Ga-O bond cleavage by HCl in aqueous solution in Ga(OH)2(H2O)-OZn(OH)(H2O)2 (a cluster model for In, Ga, Zn or Sn oxides such as IGZO or ITO), 3 additional explicit water molecules, 1 M preassociated etchant, incoming ligand binds to the metal first
functional: LC-ωPBE-D3(BJ)/SMD//B3LYP-D4
remark: this method missed its lab check; the metal has fewer neighbors than in many solids, so may react far more easily than its film; the metal may hold too few waters; ωB97M-V's barriers on metals are below measured ones; forms with a further bridge, which can be much lower, were left out
ΔG‡(25 °C, largest rise from reactants or any earlier minimum): 47.6 kJ/mol
common logarithm of the transition-state theory (TST) rate per bond per second with 1 molar pre-associated etchant at 25 °C: 4.5